{"compound": "hydroxylated m-HfO2(001) at a bridging OH coverage of 7.6 nm⁻²", "system": "surface Hf atom (bonded to 6 O, and to F of the adsorbate; 1.2 Å below the adsorbate-free surface's top heavy atom) beside intact adsorbed BF3, coverage = 0.95/nm2", "method": "r2SCAN ΔSCF on r2SCAN+rVV10 geometries", "remark": "its lab check passed, but had no case like this; its calibration, in a metal, may not carry over; less sure for a transition metal in a compound", "binding energy E_b of the hafnium 4f7/2 level with respect to the vacuum level of the surface without adsorbates (calibrated to one measured line) [eV]": 21.85}
{"compound": "bare anatase TiO2(101)", "system": "Hf atom (bonded to 4 I, and to 2 O of the surface) of intact adsorbed HfI4, coverage 0.86 per nm²", "method": "HSE06 ΔSCF on r2SCAN+rVV10 geometries", "remark": "its lab check passed, but had no case like this; its calibration, in a metal, may not carry over; less sure for a transition metal in a compound", "binding energy E_b of the hafnium 4f7/2 level with respect to the vacuum level of the surface without adsorbates (calibrated to one measured line) [eV]": 22.05}
{"compound": "bare Ru(0001)", "system": "Hf atom (bonded to 4 N, and to 2 Ru of the surface) of intact adsorbed Hf(NEt2)4, coverage 0.63 per nm²", "method": "RPBE ΔSCF on r2SCAN+rVV10 geometries", "remark": "its lab check passed, but had no case like this; its calibration, in a metal, may not carry over; less sure for a transition metal in a compound", "binding energy of the Hf 4f7/2 photoemission line (zero at the Fermi level, calibrated using one measured line) [eV]": 15.17}
{"compound": "hydroxylated m-ZrO2(-111) at a bridging OH coverage of 4.5 nm⁻²", "system": "Hf atom (bonded to 4 N, and to 2 O of the surface) of intact adsorbed Hf(NMe2)4, coverage = 0.75/nm2", "method": "r2SCAN ΔSCF on r2SCAN+rVV10 geometries", "remark": "its lab check passed, but had no case like this; its calibration, in a metal, may not carry over; a bond of the surface opens; less sure for a transition metal in a compound", "binding energy E_b of the hafnium 4f7/2 level with respect to the vacuum level of the surface without adsorbates (calibrated to one measured line) [eV]": 20.46}
{"compound": "TiN(111), with a full layer of NH in the places of the next N", "system": "Hf atom (bonded to 4 Br, and to 3 N of the surface) of intact adsorbed HfBr4, coverage 1.08 per nm²", "method": "RPBE ΔSCF on r2SCAN+rVV10 geometries", "remark": "its lab check passed, but had no case like this; an idealized termination; its calibration, in a metal, may not carry over; less sure for a transition metal in a compound", "binding energy of the Hf 4f7/2 photoemission line (zero at the Fermi level, calibrated using one measured line) [eV]": 16.37}
{"compound": "Ge(100)-(2×1) with every dimer capped by one SH and one H, the SH groups aligned on one side of the row", "system": "Hf atom (in C6H18HfN3; bonded to 3 N, and to S of the surface) of the adsorbed product of the step S-H* + Hf(NMe2)4 → S-Hf(NMe2)3* + HNMe2, coverage = 0.78/nm2", "method": "r2SCAN ΔSCF on r2SCAN+rVV10 geometries", "remark": "its lab check passed, but had no case like this; its calibration, in a metal, may not carry over; the product may have lower forms; less sure for a transition metal in a compound", "binding energy E_b of the hafnium 4f7/2 level with respect to the vacuum level of the surface without adsorbates (calibrated to one measured line) [eV]": 20.20}
{"compound": "θ-TaN(0001), with a full layer of NH in the places of the next N", "system": "Hf atom (in C6H18HfN3; bonded to 3 N, and to 3 N of the surface) of the adsorbed product of the step N-H* + Hf(NMe2)4 → N-Hf(NMe2)3* + HNMe2, coverage = 1.12/nm2", "method": "PBEsol ΔSCF on r2SCAN+rVV10 geometries", "remark": "its lab check passed, but had no case like this; an idealized termination; the program warned about the relaxation's electronic state; the slab is probably too thin, so it may be 0.4 eV off; its calibration, in a metal, may not carry over; the product may have lower forms; less sure for a transition metal in a compound", "binding energy of the Hf 4f7/2 photoemission line (zero at the Fermi level, calibrated using one measured line) [eV]": 14.84}
{"compound": "clean wz-ZnO(10-10) surface", "system": "Hf atom (bonded to 4 Cl, and to 2 O of the surface) of intact adsorbed HfCl4, coverage = 0.75/nm2", "method": "r2SCAN ΔSCF on r2SCAN+rVV10 geometries", "remark": "its lab check passed, but had no case like this; its calibration, in a metal, may not carry over; less sure, as electrons probably drifted into a level that the hole pulls down; less sure for a transition metal in a compound", "binding energy E_b of the hafnium 4f7/2 level with respect to the vacuum level of the surface without adsorbates (calibrated to one measured line) [eV]": 22.70}
{"compound": "Mo(110), with half a layer of O in threefold hollows (2×1)", "system": "Hf atom (in C12H30HfN3; bonded to 3 N, and to 2 O of the surface) of reacted Hf(NEt2)4 (split into C12H30HfN3 (on O) and C4H10N (on Mo)), coverage 0.55 per nm²", "method": "RPBE ΔSCF on r2SCAN+rVV10 geometries", "remark": "its lab check passed, but had no case like this; its calibration, in a metal, may not carry over; other products may be lower; less sure for a transition metal in a compound", "binding energy of the Hf 4f7/2 photoemission line (zero at the Fermi level, calibrated using one measured line) [eV]": 15.57}